Simulation summary

- Y2NiSiO6 [P4/mmm]: PBE average volume per atom 10 Å^3/atom
- MoReS3Se [P3m1], +3% (0001) biaxial strain: PBE+D3(BJ) N(E) within ~0.2 eV of E_F 0.588 states/eV per atom, elastic strain energy 16.58 meV/atom, average in-plane stress (σ_xx + σ_yy)/2 (tensile > 0) 4.586 GPa